First-principles data

1. LaFe2Si2 [I4/mmm]: TM N(E) within ~0.2 eV of EF 0.670 states/eV per atom
2. WRu2Ag [Ama2]: r²SCAN ΔEf 0.35 eV atom⁻¹